Calculated properties

1. YSc2InN4 (space group Cm, no. 8), +1% uniaxial strain along [100]: GGA-PBEsol harmonic mean of the directional hole effective masses 0.413 m0, energy relative to the unstrained structure 1.159 meV atom⁻¹, σ_uniaxial (tensile > 0) 3.178 GPa
2. ordered AlP0.75As0.25 (space group Pm, no. 6), +1.5% biaxial strain in the (100) plane, other dimensions held: GGA-PBEsol (remark: doubtful) harmonic mean of the directional hole effective masses 0.320 m0
3. ordered WSe1.25Te0.75 (space group P3m1, no. 156), -2.25% uniaxial strain along [1-100], other dimensions held: PBE+D3(BJ) (remark: doubtful: the gap is so narrow that the bands may be inverted) harmonic mean of the directional hole effective masses 1.317 m0
4. BaHfO2Cl2 (space group P4mm, no. 99): GGA-PBE harmonic mean of the directional hole effective masses 1.486 m0
5. Ge3Si3N8 (space group C2), +1% biaxial strain in the (010) plane: GGA-PBEsol (remark: doubtful) harmonic mean of the directional hole effective masses 1.366 m0
6. Sc4GaN5 (space group C2/m), +2% biaxial strain in the (100) plane: GGA-PBE harmonic mean of the directional hole effective masses 0.435 m0, energy relative to the unstrained structure 10.87 meV atom⁻¹, ⟨σ∥⟩ (tension positive) 7.644 GPa
7. ordered Ge1.5SnSi0.5N4 (space group Pm, no. 6), +1% uniaxial strain along [100]: PBEsol+D3(BJ) (remark: doubtful) harmonic mean of the directional hole effective masses 3.972 m0
8. InGaO3 (space group C2/m, no. 12): LDA (remark: doubtful) harmonic mean of the directional hole effective masses 1.671 m0
9. AgBS2 (space group I-42d, no. 122): GGA-PBE harmonic mean of the directional hole effective masses 0.784 m0
10. HfZrCl8 (space group P2): PBE+D3(BJ) (remark: doubtful) harmonic mean of the directional hole effective masses 2.034 m0
11. KBaSnNbO6 (space group F-43m, no. 216): r²SCAN (remark: doubtful) harmonic mean of the directional hole effective masses 1.363 m0
12. LiAlH4 (space group I41/a), +2% uniaxial strain along [001], other dimensions held: LAK harmonic mean of the directional hole effective masses 3.088 m0, energy relative to the unstrained structure 0.117 meV atom⁻¹, σ_uniaxial (tensile > 0) 0.458 GPa
13. MgZn2N2 (space group P-3m1, no. 164): LDA (remark: doubtful: the gap is so narrow that the bands may be inverted) harmonic mean of the directional hole effective masses 0.118 m0
14. CSi2O6 (space group C2): GGA-PBE harmonic mean of the directional hole effective masses 2.738 m0, Voigt–Reuss–Hill shear modulus 65.34 GPa, Young's modulus (Voigt–Reuss–Hill average) 154.6 GPa, Poisson's ratio νH in the Hill approximation 0.183, vL (polycrystal) 7.711 km/s
15. MgSnZn2O4 (space group P-42m, no. 111), -0.8% uniaxial strain along [001]: mBJ (remark: doubtful) harmonic mean of the directional hole effective masses 1.962 m0
16. Li2HfMoO6 (space group R3, no. 146): GGA-PBE harmonic mean of the directional hole effective masses 2.103 m0
17. ordered ScIn0.5Ga0.5S3 (space group R3, no. 146): MS2 harmonic mean of the directional hole effective masses 1.747 m0
18. ordered CdS0.6Se0.4 (space group R3m, no. 160), +3% biaxial strain in the (0001) plane, other dimensions held: LDA harmonic mean of the directional hole effective masses 0.157 m0, energy relative to the unstrained structure 18.69 meV atom⁻¹, ⟨σ∥⟩ (tension positive) 3.661 GPa
19. ordered Cd0.5Zn0.5Te (space group P-4m2, no. 115), -2% biaxial strain in the (001) plane: GGA-PBE harmonic mean of the directional hole effective masses 0.152 m0, energy relative to the unstrained structure 4.324 meV atom⁻¹, ⟨σ∥⟩ (tension positive) -1.020 GPa
20. PbMg2I6 (space group R3m, no. 160), -1.6% uniaxial strain along [0001]: LDA harmonic mean of the directional hole effective masses 1.200 m0
21. MnI2 (space group C2/m, no. 12), +2.4% uniaxial strain along [010]: rev-vdW-DF2 (remark: doubtful) harmonic mean of the directional hole effective masses 0.694 m0
22. W2MoO9 (space group Cmmm, no. 65), +0.8% uniaxial strain along [001]: GGA-PBE (remark: doubtful: the gap is so narrow that the bands may be inverted) harmonic mean of the directional hole effective masses 1.947 m0
23. SnGe4Si7 (space group Cm, no. 8), +1.5% uniaxial strain along [010]: GGA-PBE harmonic mean of the directional hole effective masses 0.141 m0, energy relative to the unstrained structure 2.019 meV atom⁻¹, σ_uniaxial (tensile > 0) 1.902 GPa
24. BaAl2TiO6 (space group R32, no. 155): r²SCAN harmonic mean of the directional hole effective masses 1.002 m0